DFT results

crystal & system & method & remark & result \\
\hline
silicon (001) (clean, 2x1 reconstruction) & band of the Si-H stretch of SiH3 bonded to C (the higher in wavenumber of 2 such; one mode per cell) at the reacting site after the step SiH4(g) → SiH3* + H* (at the two atoms of one dimer (bare Si and bare C)), 2.4 nm² cell & r2SCAN+rVV10 & the structure has an imaginary mode, so may not be a minimum; the product may have lower forms & mean length of the stretching bonds 1.481 Å; Cartesian force constant between the bond's two atoms (along the bond) 16.8 eV/Å² \\
(101) surface of α-cristobalite SiO2 with 4.9 Q³ silanols/nm² & band of the O-H stretch of hydrogen-bonded OH bonded to Si (the lower in wavenumber of 2 such; one mode per cell) at the reacting site after the step O-H* + Hf(MeCp)2Me(OMe) → O-Hf(MeCp)2(OMe)* + CH4, 1.6 nm² cell & rev-vdW-DF2 & the product may have lower forms & mean length of the stretching bonds 0.990 Å \\